Computed values

Calculations on rhombohedral CaIPZn (R-3m) with r2SCAN+rVV10 yield an electron affinity of the monolayer of 4.42 eV, a monolayer thickness between outermost atomic centers of 10.56 Å, a strain ε of the layer when freed from the bulk of 0.0 %, an interlayer d-spacing of the bulk of 14.07 Å and a shortest interlayer contact of 4.24 Å. With r2SCAN+rVV10, we obtain for monoclinic AsSb2Se2 (C2/m) an electron affinity of the monolayer of 3.60 eV, a monolayer thickness between outermost atomic centers of 2.68 Å, an interlayer d-spacing of the bulk of 5.57 Å and a shortest interlayer contact of 3.53 Å. With r2SCAN+rVV10, we obtain for PdH2S4O14 (P21/c) an electron affinity of the monolayer of 5.56 eV, a net magnetic moment of the monolayer of 2 μB per formula unit, a monolayer thickness between outermost atomic centers of 6.65 Å, an interlayer d-spacing of the bulk of 8.19 Å and a shortest interlayer contact of 1.57 Å. Calculations on orthorhombic lead sulfide (PbS) (Pnma) with r2SCAN+rVV10 yield an electron affinity of the monolayer of 2.53 eV, a monolayer thickness between outermost atomic centers of 2.87 Å, an interlayer d-spacing of the bulk of 5.89 Å and a shortest interlayer contact of 3.38 Å. With r2SCAN+rVV10, we obtain for trigonal AcITl (P-3m1) an electron affinity of the monolayer of 3.37 eV, a monolayer thickness between outermost atomic centers of 8.62 Å, a strain ε of the layer when freed from the bulk of 0.0 %, an interlayer d-spacing of the bulk of 11.82 Å and a shortest interlayer contact of 4.26 Å. With r2SCAN+rVV10, we obtain for monoclinic HfS4Sn (C2/m) an electron affinity of the monolayer of 6.23 eV, a monolayer thickness between outermost atomic centers of 2.91 Å, a strain ε of the layer when freed from the bulk of 0.0 %, an interlayer d-spacing of the bulk of 5.94 Å and a shortest interlayer contact of 3.67 Å. With r2SCAN+rVV10, we obtain for triclinic NpH3CPO5 (P-1) an electron affinity of the monolayer of 5.67 eV, a monolayer thickness between outermost atomic centers of 5.56 Å, an interlayer d-spacing of the bulk of 6.08 Å and a shortest interlayer contact of 2.12 Å. With r2SCAN+rVV10, we obtain for monoclinic O2SbTl (C2/c) an electron affinity of the monolayer of 2.18 eV, a monolayer thickness between outermost atomic centers of 3.10 Å, an interlayer d-spacing of the bulk of 5.13 Å and a shortest interlayer contact of 3.59 Å. Calculations on triclinic Au2F8Sn (P-1) with r2SCAN+rVV10 yield an electron affinity of the monolayer of 7.21 eV, a monolayer thickness between outermost atomic centers of 3.08 Å, an interlayer d-spacing of the bulk of 4.26 Å and a shortest interlayer contact of 2.74 Å. Calculations on triclinic AuGaTe3 (P-1) with r2SCAN+rVV10 yield an electron affinity of the monolayer of 4.35 eV, a monolayer thickness between outermost atomic centers of 4.60 Å, an interlayer d-spacing of the bulk of 6.55 Å and a shortest interlayer contact of 3.38 Å. With r2SCAN+U+rVV10, we obtain for monoclinic Fe2I8Rb (C2/m) an electron affinity of the monolayer of 5.64 eV, a monolayer thickness between outermost atomic centers of 4.23 Å, an interlayer d-spacing of the bulk of 5.99 Å and a shortest interlayer contact of 4.03 Å. With r2SCAN+rVV10, we obtain for monoclinic AuClTe (P2_1/c) an electron affinity of the monolayer of 4.99 eV, a monolayer thickness between outermost atomic centers of 3.83 Å, an interlayer d-spacing of the bulk of 6.05 Å and a shortest interlayer contact of 3.32 Å. Calculations on rhombohedral Cl6Cu2Te (R-3) with r2SCAN+rVV10 yield an electron affinity of the monolayer of 4.38 eV, a monolayer thickness between outermost atomic centers of 2.97 Å, a strain ε of the layer when freed from the bulk of 0.4 %, an interlayer d-spacing of the bulk of 5.93 Å and a shortest interlayer contact of 3.62 Å. With r2SCAN+rVV10, we obtain for monoclinic diindium pentatelluride (In2Te5) (C2/c) an electron affinity of the monolayer of 3.87 eV, a monolayer thickness between outermost atomic centers of 4.13 Å, an interlayer d-spacing of the bulk of 6.78 Å and a shortest interlayer contact of 3.87 Å. With r2SCAN+rVV10, we obtain for YICl (C2/m) an electron affinity of the monolayer of 3.49 eV, a monolayer thickness between outermost atomic centers of 4.54 Å, a strain ε of the layer when freed from the bulk of 0.0 %, an interlayer d-spacing of the bulk of 7.08 Å and a shortest interlayer contact of 3.97 Å. With r2SCAN+rVV10, we obtain for triclinic C22H18CuN2O18Yb2 (P-1) an electron affinity of the monolayer of 4.98 eV, a net magnetic moment of the monolayer of 1 μB per formula unit, a monolayer thickness between outermost atomic centers of 8.37 Å, an interlayer d-spacing of the bulk of 7.21 Å and a shortest interlayer contact of 2.26 Å. With r2SCAN+rVV10, we obtain for rhombohedral O11Ta2W2 (R-3m) an electron affinity of the monolayer of 5.79 eV, a monolayer thickness between outermost atomic centers of 9.13 Å, a strain ε of the layer when freed from the bulk of 0.6 %, an interlayer d-spacing of the bulk of 8.33 Å and a shortest interlayer contact of 3.17 Å. Calculations on rhombohedral chromium germanium telluride (CrGeTe3) (R-3) with r2SCAN+rVV10 yield an electron affinity of the monolayer of 4.47 eV, a net magnetic moment of the monolayer of 3 μB per formula unit, a monolayer thickness between outermost atomic centers of 3.46 Å, a strain ε of the layer when freed from the bulk of -0.3 %, an interlayer d-spacing of the bulk of 6.92 Å and a shortest interlayer contact of 4.11 Å. Calculations on orthorhombic tin monoxide (SnO) (Pmn2_1) with r2SCAN+rVV10 yield an electron affinity of the monolayer of 2.80 eV, a monolayer thickness between outermost atomic centers of 2.64 Å, an interlayer d-spacing of the bulk of 5.76 Å and a shortest interlayer contact of 3.92 Å. Calculations on Zr2SeS3 (C2/m) with r2SCAN+rVV10 yield an electron affinity of the monolayer of 5.22 eV, a monolayer thickness between outermost atomic centers of 3.30 Å, a strain ε of the layer when freed from the bulk of 0.0 %, an interlayer d-spacing of the bulk of 6.11 Å and a shortest interlayer contact of 3.72 Å. With r2SCAN+rVV10, we obtain for CaBi2Te4 (R-3m) an electron affinity of the monolayer of 4.11 eV, a monolayer thickness between outermost atomic centers of 11.22 Å, a strain ε of the layer when freed from the bulk of -0.3 %, an interlayer d-spacing of the bulk of 14.23 Å and a shortest interlayer contact of 3.96 Å. Calculations on Pm2GeCl2 (R-3m) with r2SCAN+rVV10 (remark: 4f levels left out) yield an electron affinity of the monolayer of 4.30 eV, a monolayer thickness between outermost atomic centers of 6.50 Å, a strain ε of the layer when freed from the bulk of 0.0 %, an interlayer d-spacing of the bulk of 9.28 Å and a shortest interlayer contact of 3.70 Å. Calculations on monoclinic Cu2F8Ge (C2/m) with r2SCAN+rVV10 yield an electron affinity of the monolayer of 6.25 eV, a monolayer thickness between outermost atomic centers of 2.44 Å, an interlayer d-spacing of the bulk of 3.58 Å and a shortest interlayer contact of 2.60 Å. With r2SCAN+rVV10, we obtain for rhombohedral Bi14S8Te13 (R-3) an electron affinity of the monolayer of 4.56 eV, a monolayer thickness between outermost atomic centers of 7.26 Å, a strain ε of the layer when freed from the bulk of -0.3 %, an interlayer d-spacing of the bulk of 10.23 Å and a shortest interlayer contact of 3.87 Å. Calculations on monoclinic HfI2S2 (C2/m) with r2SCAN+rVV10 yield an electron affinity of the monolayer of 4.28 eV, a monolayer thickness between outermost atomic centers of 3.98 Å, a strain ε of the layer when freed from the bulk of 0.0 %, an interlayer d-spacing of the bulk of 6.99 Å and a shortest interlayer contact of 4.06 Å. With r2SCAN+U+rVV10, we obtain for MnHfF6 (C2/m) an electron affinity of the monolayer of 2.62 eV, a net magnetic moment of the monolayer of 5 μB per formula unit, a monolayer thickness between outermost atomic centers of 2.59 Å, an interlayer d-spacing of the bulk of 4.10 Å and a shortest interlayer contact of 2.81 Å. With r2SCAN+rVV10, we obtain for SrPb2O2Cl2 (C2/m) an electron affinity of the monolayer of 2.90 eV, a monolayer thickness between outermost atomic centers of 3.91 Å, an interlayer d-spacing of the bulk of 6.39 Å and a shortest interlayer contact of 3.58 Å. Calculations on monoclinic AuBiCl4 (C2/c) with r2SCAN+rVV10 yield an electron affinity of the monolayer of 3.97 eV, a monolayer thickness between outermost atomic centers of 6.32 Å, an interlayer d-spacing of the bulk of 7.65 Å and a shortest interlayer contact of 3.41 Å. With r2SCAN+rVV10, we obtain for monoclinic As2Hg (C2/m) an electron affinity of the monolayer of 4.63 eV, a monolayer thickness between outermost atomic centers of 2.60 Å, an interlayer d-spacing of the bulk of 3.46 Å and a shortest interlayer contact of 3.25 Å. With r2SCAN+rVV10, we obtain for monoclinic O13P2Te4 (P2_1/c) an electron affinity of the monolayer of 4.96 eV, a monolayer thickness between outermost atomic centers of 12.93 Å, an interlayer d-spacing of the bulk of 9.57 Å and a shortest interlayer contact of 2.59 Å. Calculations on monoclinic Br4MnSn (C2/m) with r2SCAN+U+rVV10 yield an electron affinity of the monolayer of 3.47 eV, a monolayer thickness between outermost atomic centers of 3.25 Å, an interlayer d-spacing of the bulk of 6.26 Å and a shortest interlayer contact of 3.76 Å. Calculations on SrSb2F12 (P-1) with r2SCAN+rVV10 yield an electron affinity of the monolayer of 5.18 eV, a monolayer thickness between outermost atomic centers of 7.66 Å, an interlayer d-spacing of the bulk of 8.59 Å and a shortest interlayer contact of 2.76 Å.